First-principles data

[dielectric-dependent r2SCAN hybrid on r2SCAN geometries] silicon carbide (P6₃mc, No. 186), Si-site Cu at the Si-core 90° partial (Shockley type, basal plane), 4H polytype, Burgers vector 1/3⟨1-100⟩, line along ⟨11-20⟩, glide plane (0001), core structure: glide set, with the single-period reconstruction, one defect per 12.3 Å of line (remark: the same calculation in r2SCAN missed its lab check in Si): binding energy to the dislocation (positive if they attract, charge -1) = 2.86 eV